wurtzite GaN (space group P63mc), Tc on Ga's site, charge +2, spin 1, about C3v symmetry, nucleus: Ga with 4 N at 1.92 to 2.04 Å, 3.21 Å from the atom with the most spin, mean of 3 alike; r2SCAN on HSE06 geometries; CQ(⁶⁹Ga) 30.7 MHz; spin density integrated over the atom's Voronoi cell 0.013 electrons